We ran r2SCAN on SnCo$_{6}$Sc$_{12}$ (Im-3, cubic) and found that its total magnetic moment per atom is 0.02 Bohr magnetons per atom. We ran r2SCAN+U on CoAsO$_{2}$Cl (P2$_{1}$/m, monoclinic) and found that its magnitude of the As quadrupole coupling constant is 184 MHz, its frequency of the uppermost As NQR line is 95.0 MHz, its V$_{zz}$(Cl) is 5.91 ×10²¹ V/m², its EFG asymmetry (Cl) is 0.54, its magnitude of the Cl quadrupole coupling constant is 11.7 MHz and its frequency of the uppermost Cl NQR line is 6.11 MHz. When Bi$_{2}$EuO$_{4}$Cl (P4/mmm, tetragonal) is calculated with r2SCAN, the m$_{e}$* in the ab plane is 17 m₀ and the m$_{e}$* along c is 47 m₀. When Zn3CoFe8O16 (P-4m2) is calculated with r2SCAN+U, the elastic constant C$_{11}$ is 297 GPa, the elastic constant C$_{12}$ is 106 GPa, the elastic constant C$_{13}$ is 149 GPa, the elastic constant C$_{33}$ is 255 GPa, the elastic constant C$_{44}$ is 94.5 GPa and the elastic constant C$_{66}$ is 51.8 GPa.